According to ωB97M-V//r2SCAN+rVV10, GaEt3 adsorbed on Si(100)-(2×1), with one H on each dimer atom (molecularly adsorbed at 0.85 per nm²) (remark: not checked against measurements) has an E_slab+ads − E_slab − E_ads,free of -0.72 eV.
At the RPA+rSE@PBEsol//r2SCAN+rVV10 level, AlMe3 adsorbed on amorphous SiO2 with 2.1 OSiMe3 and 2.1 OH per nm² (molecularly adsorbed at 0.69 per nm²) (remark: not checked against measurements; distant slab atoms move, so it may depend on the cell's size; one small patch, and a learned potential made the glass; counts from the monomer, though the vapour can be largely dimers; the surface is metastable, as it has a lower form) shows an E_slab+ads − E_slab − E_ads,free of -1.08 eV.